DFT results

Within DFT (r2SCAN), ZnCdSSe (space group Cm) (-1% biaxial strain in the (001) plane) is found to have a longest S bond length in the first coordination shell of 2.539 Å and an ε_⊥ (normal to the (001) plane) of 1.052 %.

Within DFT (r2SCAN), Cd4Hg3S6Se (space group R3m, No. 160) (1 GPa) is found to have a lattice parameter a of 4.175 Å, a c-axis length of 71.54 Å, a D_calc of 6.103 g/cc, a nearest-neighbor distance averaged over all atoms of 2.546 Å, a d_min(Cd–first shell) of 2.534 Å and a longest Cd bond length in the first coordination shell of 2.543 Å.

Within MACE-MPA-0 (machine-learned potential), SmLa2O4Br (space group P4/mmm, No. 123) is found to have a formation energy per atom of -3.39 eV atom⁻¹.

Within DFT (LDA), CaSc2O4 (space group Fd-3m) (remark: doubtful: it includes the strain energy of another functional's geometry) is found to have a formation energy per atom of -3.76 eV atom⁻¹.

Within DFT-PBEsol, Mo5Sn (space group P2/m) is found to have a volume per atom of 16.0 Å³/atom.

CdZn4S3Te2 (space group R3m, No. 160) (ε_biax = -1.5% in the (11-20) plane) was studied in DFT-PBEsol, where its theoretical minimum direct band gap equals 0.304 eV.

SrNbSbO6 (space group P312, No. 149) was studied in DFT-PBEsol, where its bulk modulus B equals 95 GPa.

Y3AuAl3Ge2 (space group P-62m) was studied in DFT (r2SCAN), where its formation energy per atom equals -0.81 eV atom⁻¹.

Ta3W2Ru (space group P3m1, No. 156) was studied in DFT-PBEsol, where its volume per atom equals 16.1 Å³/atom.

LiFeSeS (space group I2_12_12_1, No. 24) was studied in DFT (r2SCAN) (remark: not the ground state; doubtful), where its theoretical band-gap energy equals 0.00 eV.

Within DFT (r2SCAN), LaSn2 (space group Fd-3m) (on the lattice of LaIn2) is found to have a theoretical band-gap energy of 0.00 eV.

zinc-blende beryllium selenide (space group F-43m, No. 216) (10 GPa) was studied in SOGGA11, where its volume per atom equals 15.4 Å³/atom.

In experiments on SiC (4H, P63mc) at ambient pressure, the band gap is 3.26 eV (300 K). 4H-carborundum (7.5 GPa) was studied in DFT (LDA), where its theoretical band-gap energy equals 2.20 eV.

Co4P4SeS3 (space group R3, No. 146) (ε_biax = -1.2% in the (10-10) plane) was studied in optB86b-vdW, where its theoretical band-gap energy equals 0.99 eV.

HfSi2GeO8 (space group Immm, No. 71) was studied in DFT-PBEsol, where its hole effective mass (harmonic mean over directions) equals 1.534 m_e, its Voigt–Reuss–Hill shear modulus equals 135.8 GPa, its isotropic Young's modulus in the Voigt–Reuss–Hill (VRH) scheme equals 345.3 GPa, its polycrystalline Poisson's ratio ν (Hill average) equals 0.271 and its longitudinal wave velocity of the polycrystalline aggregate equals 8.232 km/s.

RbLiO6 (space group C2/m, No. 12) was studied in DFT-PBEsol, where its volume per atom equals 13.9 Å³/atom.